{"formula": "MgBeZn2O4(100)", "sg": "#121", "case": "6.6 Å thick film", "xc": "r2SCAN meta-GGA", "avg. NN distance rNN [angstrom]": 1.755, "z_max − z_min of the slab's atomic positions [angstrom]": 6.347, "shortest nearest-neighbor distance [angstrom]": 1.582}
{"formula": "Au2Cu8Si", "case": "(100) film, ~13 Å thick, indexed on the ordered crystal's axes, outermost Au replaced by Pt", "xc": "WC", "remark": "doubtful", "density of states N(E) averaged over approximately EF ± 0.2 eV [states/eV per atom]": 0.276}